According to HSE06, interstitial P in rhombohedral BaTiO3 [R3m] (remark: a lower state may be missing; this method missed its lab check on levels) has an emission width at 300 K (hole capture at charge +2) of 0.78 eV.